DFT results

r2SCAN+rVV10 predicts that the reaction C3H8(g) → CH(CH3)2* + H* (dissociative adsorption; CH(CH3)2 goes to the Si atom and H to the C atom) at an atom of a step's edge and the lower terrace's nearest (bare C and bare Si) on H-covered 4H-SiC(0001) with bilayer steps, apart from the reacting sites (2.62 nm² supercell) has a d(C–Si) at the TS (bond formed) of 2.32 Å, a d(H–C) at the TS (bond formed) of 1.76 Å, a transition-state interatomic distance of the C–H bond broken in the reaction of 1.34 Å and a lower bound on the imaginary vibrational wavenumber of the transition state of 1138 cm⁻¹. r2SCAN+rVV10 gives the reaction GaCH3* → Ga* + CH3* (decomposition of an adsorbed fragment; the group's CH3 moves to a surface Si atom that is two bonds from its site) bridging the two atoms of one dimer (Si and Si) on otherwise clean Si(001)-(2×1) surface (2.36 nm² supercell) (remark: the surface rearranged as it relaxed) a d(C–Si) at the TS (bond formed) of 2.56 Å, a transition-state interatomic distance of the Ga–C bond broken in the reaction of 2.10 Å and a lower bound on the imaginary vibrational wavenumber of the transition state of 242 cm⁻¹.